DFT results

Crystal, Symmetry, System, Functional, Remark, Result, experimental value
Ca2ZnN2, "I4/mmm, No. 139", "neutral missing nitrogen atom (v_N), supercell size: 25 atoms", LDA, doubtful, net spin moment of the cell 0.268 μB; largest spin moment on one atom 0.034 μB, -
AlGaAs2, P3m1, -, PBE, -, calculated band gap 0.6 eV, -
ReMoO6, P4mm, -, PBEsol, -, lattice constant a 5.328 Å; lattice constant c 3.806 Å, -
BaPbS2O6, "P21/m, No. 11", -, PBEsol, -, energy of mixing from PbSO3 and BaSO3 in the Pnma structure 3.150 meV/atom, -
Bi2Sb4TeSe8, -, 2D sheet, r2SCAN, -, ionization energy 5.7 eV, -
SnGeSe4, "I-4, No. 82", "gallium at the tin position (Ga_Sn), on 1 of 5 sublattice sites", PBE, -, calculated widest gap near the Fermi level 1.337 eV; calculated gap between filled and empty levels 0.000 eV, -
Co, "Fm-3m, No. 225", -, r2SCAN, -, net magnetic moment 1.8 μB/atom, saturation moment per atom = 1.8 μB (fcc)
In4TeSeS2, "Cm, No. 8", -, r²SCAN+D4, -, mean electron effective mass 0.16 m_e, -